La<sub>8</sub>Mg<sub>2</sub>Zn [#12]
functional: r2SCAN
remark: metallic, and in good metals electrons carry most of the heat
Pugh ratio (K/G): 1.99
longitudinal wave velocity: 3.10 km s⁻¹
shear wave velocity: 1.70 km s⁻¹
Debye-averaged speed of sound: 1.90 km s⁻¹
θ<sub>Debye</sub>: 175 K
glass limit of κ<sub>lat</sub>: 0.35 W/(m K)

Sc<sub>4</sub>O<sub>4</sub>S<sub>3</sub> [#38]
functional: r2SCAN
Pugh ratio (K/G): 2.35
longitudinal wave velocity: 7.13 km s⁻¹
shear wave velocity: 3.72 km s⁻¹
Debye-averaged speed of sound: 4.16 km s⁻¹
θ<sub>Debye</sub>: 512 K
glass limit of κ<sub>lat</sub>: 1.4 W/(m K)

HfTi<sub>4</sub>In<sub>5</sub> [#123]
functional: r2SCAN
remark: metallic, and in good metals electrons carry most of the heat
Pugh ratio (K/G): 1.64
longitudinal wave velocity: 4.66 km s⁻¹
shear wave velocity: 2.70 km s⁻¹
Debye-averaged speed of sound: 3.00 km s⁻¹
θ<sub>Debye</sub>: 331 K
glass limit of κ<sub>lat</sub>: 0.77 W/(m K)

WMoRh<sub>4</sub> [#12]
functional: r2SCAN
remark: metallic, and in good metals electrons carry most of the heat
Pugh ratio (K/G): 2.26
longitudinal wave velocity: 5.93 km s⁻¹
shear wave velocity: 3.13 km s⁻¹
Debye-averaged speed of sound: 3.50 km s⁻¹
θ<sub>Debye</sub>: 430 K
glass limit of κ<sub>lat</sub>: 1.2 W/(m K)

Gd2Si2O7 [P-1]
functional: r2SCAN
Pugh ratio (K/G): 2.64
longitudinal wave velocity: 5.89 km s⁻¹
shear wave velocity: 2.95 km s⁻¹
Debye-averaged speed of sound: 3.31 km s⁻¹
θ<sub>Debye</sub>: 427 K
glass limit of κ<sub>lat</sub>: 1.2 W/(m K)

CaLa<sub>2</sub>Pd<sub>4</sub>Ge<sub>3</sub> [#115]
functional: r2SCAN
remark: metallic, and in good metals electrons carry most of the heat
Pugh ratio (K/G): 4.13
longitudinal wave velocity: 3.96 km s⁻¹
shear wave velocity: 1.69 km s⁻¹
Debye-averaged speed of sound: 1.91 km s⁻¹
θ<sub>Debye</sub>: 207 K
glass limit of κ<sub>lat</sub>: 0.54 W/(m K)

Zr<sub>4</sub>GeTe<sub>4</sub> [#12]
functional: r2SCAN+rVV10
remark: metallic, and in good metals electrons carry most of the heat
Pugh ratio (K/G): 1.45
longitudinal wave velocity: 4.05 km s⁻¹
shear wave velocity: 2.42 km s⁻¹
Debye-averaged speed of sound: 2.68 km s⁻¹
θ<sub>Debye</sub>: 269 K
glass limit of κ<sub>lat</sub>: 0.56 W/(m K)

BiSe2 [C2/m]
functional: r2SCAN+rVV10
Pugh ratio (K/G): 1.89
longitudinal wave velocity: 2.73 km s⁻¹
shear wave velocity: 1.52 km s⁻¹
Debye-averaged speed of sound: 1.69 km s⁻¹
θ<sub>Debye</sub>: 166 K
glass limit of κ<sub>lat</sub>: 0.35 W/(m K)

anti-Ruddlesden-Popper Sr<sub>4</sub>P<sub>2</sub>O [#139]
functional: r2SCAN+rVV10
Pugh ratio (K/G): 1.48
longitudinal wave velocity: 5.23 km s⁻¹
shear wave velocity: 3.12 km s⁻¹
Debye-averaged speed of sound: 3.46 km s⁻¹
θ<sub>Debye</sub>: 347 K
glass limit of κ<sub>lat</sub>: 0.73 W/(m K)

Ca<sub>8</sub>Mg<sub>2</sub>Pt [#12]
functional: r2SCAN
remark: metallic, and in good metals electrons carry most of the heat
Pugh ratio (K/G): 2.37
longitudinal wave velocity: 3.86 km s⁻¹
shear wave velocity: 2.01 km s⁻¹
Debye-averaged speed of sound: 2.25 km s⁻¹
θ<sub>Debye</sub>: 206 K
glass limit of κ<sub>lat</sub>: 0.42 W/(m K)

C4H12F2Ga2N2O8P2 [P-1]
functional: r2SCAN+rVV10
Pugh ratio (K/G): 1.80
longitudinal wave velocity: 5.33 km s⁻¹
shear wave velocity: 3.01 km s⁻¹
Debye-averaged speed of sound: 3.35 km s⁻¹
θ<sub>Debye</sub>: 490 K
glass limit of κ<sub>lat</sub>: 1.5 W/(m K)

SrCa<sub>2</sub>SnTe<sub>4</sub> [#10]
functional: r2SCAN+rVV10
Pugh ratio (K/G): 1.66
longitudinal wave velocity: 3.87 km s⁻¹
shear wave velocity: 2.24 km s⁻¹
Debye-averaged speed of sound: 2.48 km s⁻¹
θ<sub>Debye</sub>: 230 K
glass limit of κ<sub>lat</sub>: 0.45 W/(m K)

BiGaRuO<sub>6</sub> [#102]
functional: r2SCAN
Pugh ratio (K/G): 1.99
longitudinal wave velocity: 6.27 km s⁻¹
shear wave velocity: 3.44 km s⁻¹
Debye-averaged speed of sound: 3.84 km s⁻¹
θ<sub>Debye</sub>: 505 K
glass limit of κ<sub>lat</sub>: 1.4 W/(m K)

Ca2Pt6As [C2/m]
functional: r2SCAN
remark: metallic, and in good metals electrons carry most of the heat
Pugh ratio (K/G): 2.95
longitudinal wave velocity: 4.04 km s⁻¹
shear wave velocity: 1.95 km s⁻¹
Debye-averaged speed of sound: 2.19 km s⁻¹
θ<sub>Debye</sub>: 249 K
glass limit of κ<sub>lat</sub>: 0.64 W/(m K)

La<sub>4</sub>Zn<sub>3</sub>Si<sub>5</sub> [#187]
functional: r2SCAN
remark: metallic, and in good metals electrons carry most of the heat
Pugh ratio (K/G): 1.40
longitudinal wave velocity: 5.37 km s⁻¹
shear wave velocity: 3.25 km s⁻¹
Debye-averaged speed of sound: 3.59 km s⁻¹
θ<sub>Debye</sub>: 380 K
glass limit of κ<sub>lat</sub>: 0.83 W/(m K)

AgCr<sub>2</sub>PaO<sub>8</sub> [#119]
functional: r2SCAN
Pugh ratio (K/G): 4.19
longitudinal wave velocity: 5.62 km s⁻¹
shear wave velocity: 2.39 km s⁻¹
Debye-averaged speed of sound: 2.71 km s⁻¹
θ<sub>Debye</sub>: 340 K
glass limit of κ<sub>lat</sub>: 1.0 W/(m K)

FeAsSe [#4]
functional: r2SCAN
Pugh ratio (K/G): 1.21
longitudinal wave velocity: 6.18 km s⁻¹
shear wave velocity: 3.88 km s⁻¹
Debye-averaged speed of sound: 4.27 km s⁻¹
θ<sub>Debye</sub>: 507 K
glass limit of κ<sub>lat</sub>: 1.2 W/(m K)

C<sub>3</sub>H<sub>8</sub>N<sub>10</sub>O<sub>4</sub> [#2]
functional: r2SCAN+rVV10
Pugh ratio (K/G): 2.35
longitudinal wave velocity: 3.84 km s⁻¹
shear wave velocity: 2.00 km s⁻¹
Debye-averaged speed of sound: 2.24 km s⁻¹
θ<sub>Debye</sub>: 320 K
glass limit of κ<sub>lat</sub>: 1.0 W/(m K)

Nb<sub>12</sub>AlSn<sub>3</sub> [#47]
functional: r2SCAN
remark: metallic, and in good metals electrons carry most of the heat
Pugh ratio (K/G): 4.35
longitudinal wave velocity: 5.11 km s⁻¹
shear wave velocity: 2.15 km s⁻¹
Debye-averaged speed of sound: 2.43 km s⁻¹
θ<sub>Debye</sub>: 274 K
glass limit of κ<sub>lat</sub>: 0.75 W/(m K)

CoNiPt<sub>2</sub> [#123]
functional: r2SCAN
remark: metallic, and in good metals electrons carry most of the heat
Pugh ratio (K/G): 2.18
longitudinal wave velocity: 4.80 km s⁻¹
shear wave velocity: 2.56 km s⁻¹
Debye-averaged speed of sound: 2.86 km s⁻¹
θ<sub>Debye</sub>: 360 K
glass limit of κ<sub>lat</sub>: 0.99 W/(m K)

CuAlTeS [#9]
functional: r2SCAN
Pugh ratio (K/G): 2.14
longitudinal wave velocity: 4.93 km s⁻¹
shear wave velocity: 2.64 km s⁻¹
Debye-averaged speed of sound: 2.95 km s⁻¹
θ<sub>Debye</sub>: 311 K
glass limit of κ<sub>lat</sub>: 0.71 W/(m K)

NbV<sub>2</sub>Au<sub>2</sub> [#139]
functional: r2SCAN
remark: metallic, and in good metals electrons carry most of the heat
Pugh ratio (K/G): 2.49
longitudinal wave velocity: 4.33 km s⁻¹
shear wave velocity: 2.21 km s⁻¹
Debye-averaged speed of sound: 2.48 km s⁻¹
θ<sub>Debye</sub>: 291 K
glass limit of κ<sub>lat</sub>: 0.76 W/(m K)

BaHfS3 [Pnma]
functional: r2SCAN
Pugh ratio (K/G): 2.04
longitudinal wave velocity: 4.87 km s⁻¹
shear wave velocity: 2.65 km s⁻¹
Debye-averaged speed of sound: 2.96 km s⁻¹
θ<sub>Debye</sub>: 303 K
glass limit of κ<sub>lat</sub>: 0.67 W/(m K)

LiSbS<sub>2</sub> [#148]
functional: r2SCAN
Pugh ratio (K/G): 1.44
longitudinal wave velocity: 3.47 km s⁻¹
shear wave velocity: 2.08 km s⁻¹
Debye-averaged speed of sound: 2.30 km s⁻¹
θ<sub>Debye</sub>: 244 K
glass limit of κ<sub>lat</sub>: 0.54 W/(m K)

Bi<sub>3</sub>AuO<sub>6</sub> [#10]
functional: r2SCAN
Pugh ratio (K/G): 2.88
longitudinal wave velocity: 3.63 km s⁻¹
shear wave velocity: 1.77 km s⁻¹
Debye-averaged speed of sound: 1.99 km s⁻¹
θ<sub>Debye</sub>: 238 K
glass limit of κ<sub>lat</sub>: 0.64 W/(m K)

MnFeAl<sub>12</sub> [#38]
functional: r2SCAN
remark: metallic, and in good metals electrons carry most of the heat
Pugh ratio (K/G): 1.48
longitudinal wave velocity: 7.56 km s⁻¹
shear wave velocity: 4.51 km s⁻¹
Debye-averaged speed of sound: 4.99 km s⁻¹
θ<sub>Debye</sub>: 605 K
glass limit of κ<sub>lat</sub>: 1.5 W/(m K)

Re2SeS3 [P-1]
functional: r2SCAN+rVV10
Pugh ratio (K/G): 1.54
longitudinal wave velocity: 3.66 km s⁻¹
shear wave velocity: 2.16 km s⁻¹
Debye-averaged speed of sound: 2.39 km s⁻¹
θ<sub>Debye</sub>: 266 K
glass limit of κ<sub>lat</sub>: 0.62 W/(m K)

calcium silver nitride (Ca2AgN) [Cmcm]
functional: r2SCAN
remark: metallic, and in good metals electrons carry most of the heat
Pugh ratio (K/G): 1.66
longitudinal wave velocity: 4.88 km s⁻¹
shear wave velocity: 2.82 km s⁻¹
Debye-averaged speed of sound: 3.13 km s⁻¹
θ<sub>Debye</sub>: 343 K
glass limit of κ<sub>lat</sub>: 0.79 W/(m K)

TiNi8 [I4/mmm]
functional: r2SCAN
remark: metallic, and in good metals electrons carry most of the heat
Pugh ratio (K/G): 2.12
longitudinal wave velocity: 6.31 km s⁻¹
shear wave velocity: 3.40 km s⁻¹
Debye-averaged speed of sound: 3.79 km s⁻¹
θ<sub>Debye</sub>: 509 K
glass limit of κ<sub>lat</sub>: 1.5 W/(m K)

Rb2MnF6 [P63mc]
functional: r2SCAN+U
Pugh ratio (K/G): 2.05
longitudinal wave velocity: 3.30 km s⁻¹
shear wave velocity: 1.79 km s⁻¹
Debye-averaged speed of sound: 2.00 km s⁻¹
θ<sub>Debye</sub>: 236 K
glass limit of κ<sub>lat</sub>: 0.60 W/(m K)

Sr2MgAg3 [Cm]
functional: r2SCAN
remark: metallic, and in good metals electrons carry most of the heat
Pugh ratio (K/G): 2.58
longitudinal wave velocity: 3.31 km s⁻¹
shear wave velocity: 1.68 km s⁻¹
Debye-averaged speed of sound: 1.88 km s⁻¹
θ<sub>Debye</sub>: 187 K
glass limit of κ<sub>lat</sub>: 0.42 W/(m K)

Ti<sub>2</sub>Pd<sub>3</sub>Au<sub>2</sub> [#12]
functional: r2SCAN
remark: metallic, and in good metals electrons carry most of the heat
Pugh ratio (K/G): 3.00
longitudinal wave velocity: 4.46 km s⁻¹
shear wave velocity: 2.15 km s⁻¹
Debye-averaged speed of sound: 2.41 km s⁻¹
θ<sub>Debye</sub>: 286 K
glass limit of κ<sub>lat</sub>: 0.77 W/(m K)